DFT results

When Li4S8Zr3 (R-3m, No. 166) (element: S) is calculated with r2SCAN, initial state alone, the average S 2p3/2 binding energy in the initial-state approximation is 159.99 eV and the maximum S 2p3/2 BE difference between sites (initial-state estimate) is 1.08 eV.